formula; space group; system; theory; result
Bi2KO6Sc; R3; R3 order with 25% unlike pairs; HSE06 hybrid DFT; "a-axis length 5.811 Å; length of lattice vector c 14.62 Å; crystal density 6.966 g cm⁻³; average nearest-neighbor distance 2.144 Å"
Mg2CdS2Te; Cmc21; +3% biaxial strain in the (001) plane; HSE06 hybrid DFT; "a-axis length 13.17 Å; b lattice parameter 7.504 Å; length of lattice vector c 6.656 Å; crystal density 3.563 g cm⁻³; average nearest-neighbor distance 2.555 Å; minimum distance from Te to its nearest neighbors 2.832 Å"